At the r2SCAN meta-GGA level, cubic GaCuGe (F-43m, cubic) shows a DOS near EF (about ±0.2 eV) of 0.304 states/eV per atom, a ⟨vF⟩ of 11.42 10⁵ m/s, a VRH shear modulus G of 28.66 GPa, an isotropic Young's modulus in the Voigt–Reuss–Hill (VRH) scheme of 78.11 GPa, a second-order elastic constant C11 of 120.6 GPa and a second-order elastic constant C12 of 82.23 GPa. According to r2SCAN+rVV10, hexagonal PdTaSi (P-62m, hexagonal) has a mean atomic volume of 14.9 Å3/atom. According to PET-OMat-S (machine-learned potential), tetragonal ZnPd2Sc3 (P4/mmm, tetragonal) has a formation energy of -0.73 eV atom⁻¹. At the DFT-LDA level, trigonal ordered Rb0.5K0.5ZnSb (P-3m1, trigonal) shows an average electron effective mass of 0.06 mₑ.